| Crystal | Space group | Theory | Result |
|---|---|---|---|
| SrFe12B6 | R-3m | r²SCAN | 4d-projected local density of states at the Fermi level per eV per strontium atom 0.33; 3d-projected local density of states at the Fermi level per eV per iron atom 0.59; 2p-projected local density of states at the Fermi level per eV per boron atom 0.23 |
| PdWV2 | Cmmm | r²SCAN | 3d-projected local density of states at the Fermi level per eV per vanadium atom 1.06; 5d-projected local density of states at the Fermi level per eV per tungsten atom 0.34; 4d-projected local density of states at the Fermi level per eV per palladium atom 0.38 |
| Al3Pd2La | P6/mmm | r²SCAN | 5d-projected local density of states at the Fermi level per eV per lanthanum atom 0.63; 4f-projected local density of states at the Fermi level per eV per lanthanum atom 0.077; 4d-projected local density of states at the Fermi level per eV per palladium atom 0.19; 3p-projected local density of states at the Fermi level per eV per aluminum atom 0.40 |
| TiCo6Ga5 | Cmmm | r²SCAN | 3d-projected local density of states at the Fermi level per eV per titanium atom 0.28; 3d-projected local density of states at the Fermi level per eV per cobalt atom 0.35; 4s-projected local density of states at the Fermi level per eV per gallium atom 0.017; 4p-projected local density of states at the Fermi level per eV per gallium atom 0.12 |
| SnGa5Ca5 | P-6m2 | r²SCAN | 3d-projected local density of states at the Fermi level per eV per calcium atom 0.28; 4s-projected local density of states at the Fermi level per eV per gallium atom 0.028; 4p-projected local density of states at the Fermi level per eV per gallium atom 0.32; 5s-projected local density of states at the Fermi level per eV per tin atom 0.014; 5p-projected local density of states at the Fermi level per eV per tin atom 0.41 |
| Co2Ag2F7 | I4_1/amd | r²SCAN+U | 4d-projected local density of states at the Fermi level per eV per silver atom 0.96; 3d-projected local density of states at the Fermi level per eV per cobalt atom 1.18; 2p-projected local density of states at the Fermi level per eV per fluorine atom 0.16 |
| AuPd | Pmma | r²SCAN | 4d-projected local density of states at the Fermi level per eV per palladium atom 0.82; 5d-projected local density of states at the Fermi level per eV per gold atom 0.14 |
| BiPt2Y2Sb | Pm | r²SCAN | 4d-projected local density of states at the Fermi level per eV per yttrium atom 0.006; 5d-projected local density of states at the Fermi level per eV per platinum atom 0.00; 6s-projected local density of states at the Fermi level per eV per bismuth atom 0.00; 6p-projected local density of states at the Fermi level per eV per bismuth atom 0.002; 5s-projected local density of states at the Fermi level per eV per antimony atom 0.00; 5p-projected local density of states at the Fermi level per eV per antimony atom 0.002 |